Formula; Space group; Method; Lowest zone-centre optic mode frequency (negative when imaginary) [cm^-1]
NiSiO3; C2/c; PET-OMat-S (machine-learned potential); 113.6
CoAsTe; P2_13, cubic; MACE-MPA-0 (machine-learned potential); 95.85